First-principles data

Task: estimate the DD-RSH-CAM result for Se vacancy in tetradymite-type Sb2Te2Se (R-3m).
Answer: E(2+/1+) - E_VBM 0.21 eV, E_CBM - E(2+/1+) 0.00 eV, E(1+/0) - E_VBM 0.21 eV and E_CBM - E(1+/0) 0.00 eV